| Compound | Functional | Remark | Work of separation [J/m²] |
|---|---|---|---|
| ε-ZnO<sub>2</sub>H<sub>2</sub>(001) with a face-centered cubic Pt(111) overlayer, coincidence cell 2 | r2SCAN+rVV10 | this method failed a lab check: work of separation | 1.39 |